{"compound": "Tl3MgIn3Br8", "space_group": "R-3m", "method": "r2SCAN+rVV10", "calculated bandgap energy [eV]": 2.00}